- Al2GeO6Zn (space group P-6m2), at 3 GPa: r²SCAN+D3(BJ) average DOS within approximately ±0.2 eV of the Fermi level 0.073 states/eV per atom
- cubic dimagnesium stannide: DFT-r2SCAN Voigt-Reuss-Hill Poisson ratio ν_VRH 0.191, vL (polycrystal) 5.132 km/s, aggregate shear-wave velocity VS 3.173 km/s, elastic Debye temperature θD 353.4 K; vs measured: Debye temperature 240 K (300 K)